First-principles data

* aminated m-HfO2(001) with 3.8 bridging NH2/nm² and 3.8 bridging OH/nm², reaction O-H* + MoO2Cl2 → O-MoO2Cl* + HCl at a full inhibitor layer of aniline (bound by aniline + NH2* → C6H6N* + NH3; 3.8 per nm²), supercell area 1.06 nm², p_gas = 10 Pa: transition-state theory on HSE06-D3(BJ)//r2SCAN+rVV10 (remark: not checked against measurements; from a constrained structure, not a true saddle; the slab has a lower form; with estimated vibrations) log10(k/s⁻¹) from the adsorbed state at 400 °C -1.9
* clean (100)-oriented TiN surface, reaction MoCl5 → MoCl4* + Cl* at a full inhibitor layer of CF3C2H4SH (bound by CF3C2H4SH → C3H4SF3* + ½ H2; 5.6 per nm²), supercell area 1.78 nm², p_gas = 10 Pa: transition-state theory on optB88-vdW//r2SCAN+rVV10 (remark: not checked against measurements; from a constrained structure, not a true saddle; the top may be a constrained point on the way into the layer; with estimated vibrations) log10(k/s⁻¹) from the adsorbed state at 400 °C -27.1